| formula | symmetry | case | functional | remark | result |
|---|---|---|---|---|---|
| trigonal ZrTi₃Sb₂P₂ | No. 156 | neutral titanium vacancy (VTi) (site 2 of 3), 32-atom cell, chemical potentials of the pure elements | MS-PBEl | doubtful: it includes the strain energy of another functional's geometry | defect formation enthalpy ΔHf 3.01 eV |
| CdSn3Zn2O6 | Pm | neutral Zn vacancy (4-fold site), 24-atom cell | HISS | - | computed widest band gap in the vicinity of the Fermi level 1.458 eV; computed energy of the lowest unoccupied state relative to the highest occupied state 1.458 eV |
| thortveitite-type Sc₂Si₂O₇ | - | zinc at the silicon position (ZnSi), site fraction 1/8 | PBEsol+SOC | - | total magnetization of the cell 2 μB; maximum site-projected spin moment 0.542 μB; maximum absolute m_orb over all atomic sites 0.006 μB |
| In6Ga2PtO8 | Fm-3m | Pb substituting for Ga, 1 in 4 | GGA-PBEsol | - | computed widest band gap in the vicinity of the Fermi level 1.626 eV; computed energy of the lowest unoccupied state relative to the highest occupied state 0.000 eV |
| tetragonal Ba₂SrMgO | No. 123 | yttrium at the barium position (YBa), site fraction 1/12 | r²SCAN | - | a 5.664 angstrom; lattice parameter c 5.110 angstrom; mean distance between the dopant and its 2 nearest neighbours 2.246 angstrom; atomic volume change ΔΩ/Ω0 -1.637 % |
| rhombohedral Al₇NAs₆ | No. 146 | mercury at the aluminum position (HgAl) (site 1 of 3), site fraction 1/21 | r²SCAN | - | a 10.27 angstrom; lattice parameter c 9.533 angstrom; average distance from the dopant atom to the nearest neighboring atom 2.531 angstrom; atomic volume change ΔΩ/Ω0 1.459 % |
| tetragonal Rh₃Si (101) | No. 140 | film thickness 10.8 Å | r²SCAN | - | mean distance to the closest neighbouring atom 2.408 angstrom; distance between the top and bottom atomic planes of the slab 9.076 angstrom; minimum atomic pair distance r_min 2.363 angstrom |
| Ta2CoAl3 | P63/mmc | - | GGA-PBEsol | - | lowest zone-center optical phonon frequency (negative if imaginary) 67.17 cm-1 |
| monoclinic Ca₃In₂As₄ | No. 12 | - | GGA-PBEsol | - | conduction-band effective mass 0.29 mₑ |
| YCu3Al2 | Cmmm | neutral Cu vacancy (8-fold site), 36-atom cell, from the pure elements | r²SCAN | - | defect formation enthalpy ΔHf 1.60 eV |
| Sr2CuO2At | R-3m | Ni substituting for Cu, 1 in 4 | HSE | - | computed energy of the lowest unoccupied state relative to the highest occupied state 2.423 eV; total magnetization of the cell 1 μB; maximum site-projected spin moment 0.938 μB |
| WPt2 | Cmcm | (001) surface, 4.5 Å film | GGA-PBEsol | - | electron work function 5.24 eV |
| triclinic La₈Ga₂Si | No. 2 | - | HSE03 | - | near-Fermi-level density of states (DOS, window half-width ≈ 0.4 eV) 0.881 states/eV per atom |
| cubic WMnFeAl | No. 216 | - | LDA | - | near-Fermi-level density of states (DOS, window half-width ≈ 0.2 eV) 0.263 states/eV per atom; avg. Fermi velocity vF 2.168 10⁵ m/s |
| monoclinic K₂C₄N₄IBr | No. 12 | - | r²SCAN | - | formation energy from the elements -0.02 eV/atom |
| hexagonal V₄ZnGeC₂ | No. 187 | - | r²SCAN | - | near-Fermi-level density of states (DOS, window half-width ≈ 0.2 eV) 0.570 states/eV per atom |